r2SCAN+rVV10 + SOC predicts that an Zr atom at an interstitial site inside a suspended 1T-ZrS2 monolayer (remark: such values missed their lab check) has a transition level ε(2+/+) measured from the VBM of 0.94 eV, a transition level ε(2+/+) measured down from the CBM of 0.55 eV and a position of the +2/+1 defect transition level relative to E_vac of -5.82 eV.